copper (Cu) (Fm-3m), atomic fluorine adsorbed on the (111) surface, unreconstructed, with the B step (close-packed, with a triangular microfacet), on the vicinal (332) surface with terraces 11.7 Å wide, one F per 7.6 Å of step, with F at the step, bonded to 2 Cu of the step's edge by r²SCAN+rVV10 on rescaled PBEsol geometries (remark: not checked against measurements) => relative energy ΔE with respect to the most favorable terrace site -0.28 eV
Si(100)-(2×1), with one OH and one H on each dimer, and every OH on the same side of the row, after replacing 2.5 OH per nm² by Cl, 1.18 nm² cell by HSE06//r²SCAN+rVV10 (remark: r2SCAN+rVV10 missed its lab check on level shifts) => valence band maximum of the slab's upper half relative to vacuum -5.96 eV, CBM of the slab's upper half vs. vacuum -4.16 eV
gaseous HfCl3(SMe), name: trichloro(methanethiolato)hafnium by ωB97X-D3(BJ) => Hf Hirshfeld charge 0.60 e, minimum Hirshfeld atomic charge q(Cl) -0.19 e, most positive Hirshfeld charge on a single Cl atom -0.17 e, Hirshfeld charge on the methanethiolato ligand -0.06 e
m-hafnium(IV) oxide, point defect P_O, on the 4e site with 3 Hf + 1 O neighbours at a mean 2.19 Å by DD-RSH-CAM (remark: this method missed its lab check) => ε(+3/+1) − Ev 3.63 eV, Ec − ε(+3/+1) 3.15 eV, ε(+1/−1) − Ev 4.21 eV, Ec − ε(+1/−1) 2.57 eV
t-phase ZrO2 (space group P42/nmc) with 12.5 cation% Ti, stress-free, one quasi-random Zr28Ti4O64 cell by DFT-LDA (remark: not checked against measurements) => shortest edge length of the pseudo-cubic unit cell 5.002 Å, middle pseudocubic lattice parameter 5.018 Å, longest pseudocubic lattice parameter 5.141 Å
carbon (C) (Fd-3m), under a constant hydrostatic pressure of 8 GPa, in tension along [111], other stresses relaxed, stress and strain counted from the hydrostatic state by r2SCAN meta-GGA => transverse strain ε_[1-10] under an applied tensile strain of 13.2% -0.5 %, transverse strain ε_[1-10] under an applied tensile strain of 13.8% -0.6 %, transverse strain ε_[1-10] under an applied tensile strain of 14.4% -0.6 %, transverse strain ε_[1-10] under an applied tensile strain of 15% -0.7 %
NaCl-type SrO, stress-free, space group Fm-3m by r²SCAN+rVV10 (remark: not checked against measurements) => average distance from Sr to its bonded neighbors 2.571 Å, minimum Sr bond distance d_min 2.571 Å, CN_eff(Sr) 6, maximum displacement of strontium atoms from their ideal sites 0.00 Å, maximum displacement of oxygen atoms from their ideal sites 0.00 Å
hydrogenated amorphous silicon carbonitride (a-SiCN:H, 39 at.% H, Si36N22C28H54 cell), reaction Si-N + H2O → Si-OH + H-N of one molecule with one Si-N bond, mean over 3 typical bonds by r²SCAN on r²SCAN+rVV10 geometries (remark: barely checked against measurements; the glass is a bond-switching model; probably about 0.2 eV too low, to judge by coupled cluster on molecules; at some sites the attacked bond doesn't fully break) => energy of the activated complex relative to the free gas and the bare glass 1.78 eV, activation barrier ΔE‡ referenced to the molecule's most stable precursor state at the bond 2.00 eV
[Au(C6H4N3)(H2O)] in aqueous solution, linear, singlet, ligand bound by 1 ring N; ligand, in any protonation state: benzotriazole by ωB97M-V/SMD//B3LYP-D4 with no outer waters => Wiberg bond order between gold and the coordinated ring nitrogen 0.49, Au–OH2 Wiberg bond index 0.27
O-site N dopant in amorphous InGaZnO (In/Ga/Zn = 1/1/2), at an O site originally bonded to Zn at 1.97 Å, In at 2.12 Å, In at 2.17 Å, In at 2.30 Å by r2SCAN meta-GGA (remark: a learned potential made the glass; not checked against measurements, and a related check on crystals missed; one site in one model) => energy change on filling the oxygen vacancy from ½N2 (charge 0 before and -1 after, Fermi level at the conduction band edge, negative if favourable) 0.40 eV, energy change on filling the oxygen vacancy from ½N2 (charge +2 before and -1 after, Fermi level at the conduction band edge, negative if favourable) 1.02 eV
the reaction Ti(CH3)Cl3(g) + 13/2 [AlH(CH3)2]2(g) → Al3Ti(s) + 7 Al(CH3)3(g) + 3 Al(CH3)2Cl(g) + 13/2 H2(g) by ωB97M-V with measured sublimation enthalpies and rev-vdW-DF2's formation energy of the solid (remark: this method missed its lab check) => ΔH_rxn(298 K) 1.45 eV
corundum (aluminum(III) oxide), C_Al-V_Al associate, charge -1, spin 1/2, about C1 symmetry, nucleus: Al with 6 O at 1.89 to 1.95 Å, part of the defect, 5.84 Å from the atom with the most spin by HSE06 hybrid DFT (remark: the isotropic part lacks core polarization) => a_iso(²⁷Al) 0.00 MHz, axial part b of the aluminum-27 hyperfine interaction (A∥ = A_iso + 2b) 0.10 MHz
amorphous In-Ga-Zn-O (In:Ga:Zn = 1:4:1), Ga atom (neighbours O at 1.81, 1.81 and 1.86 Å; nearest metal In at 2.83 Å; 3.08 Å from the defect) at an O vacancy holding one H (charge 0; as H on metal; the missing O was bonded to 3 Ga; nearest metals Ga at 1.8 Å, Ga at 2.0 Å, Ga at 2.3 Å, In at 2.9 Å and Zn at 3.1 Å) by LAK on r²SCAN geometries (remark: a learned potential made the glass; the structure isn't a minimum in HSE06; this form is never the stable one in HSE06) => s-like net spin within the atom's PAW radius 0.013 electrons, np↑ − np↓ within the atomic PAW sphere 0.040 electrons, l = 2 spin population in the atom's PAW augmentation sphere 0.016 electrons
a-In-Ga-O (cation ratio In:Ga = 1:2), O atom (bonded to 1 In and 2 Ga; 2.86 Å from the defect) at interstitial H (charge +1; as a hydroxyl; nearest metals Ga at 2.5 Å, In at 2.6 Å, In at 2.6 Å, In at 2.9 Å and In at 2.9 Å) by HSE06 on r²SCAN geometries (remark: such values missed their lab check; a learned potential made the glass; includes a lasting rearrangement of the glass) => ¹⁷O QCC (C_Q) 5.36 MHz
an isolated pair of neutral Y and Sn atoms, lowest electronic state found, relative to the separate atoms by scalar-relativistic PBE0 (remark: not checked against measurements) => V(r = 1.3 Å) 71.85 eV, V(r = 1.4 Å) 49.17 eV, V(r = 1.5 Å) 33.39 eV, V(r = 1.6 Å) 22.41 eV, V(r = 1.8 Å) 9.604 eV, V(r = 2 Å) 3.415 eV
reaction Ru(CH2CHCH2)(CH2CCH2)(cod)* → Ru(CH2CHCH2)(cod)* + CH2CCH2* on Ru(0001), cod: 1,5-cyclooctadiene by harmonic transition-state theory on rev-vdW-DF2 (remark: this method missed its lab check on barriers; the barrier may be far too high, as the path may not begin at the reactant's lowest pose) => common logarithm of the rate constant of the back reaction in s⁻¹ per site, at 300 °C and unit coverages 4.1